{"formula": "Mo", "sg": "Im-3m", "case": "ordered alloy with Re on 1 of 16 Mo sites, neutral Mo15Re cell of symmetry Pm-3m", "xc": "DFT (PBEsol)", "average cell edge a reduced to the host unit cell [Å]": 3.128}
{"formula": "TiN (titanium nitride)", "sg": "Fm-3m, #225", "case": "periodically ordered alloy containing 1 Cl_N per 8 N lattice sites, neutral Ti8N7Cl cell of symmetry Fm-3m", "xc": "DFT (r2SCAN)", "average cell edge a reduced to the host unit cell [Å]": 4.342}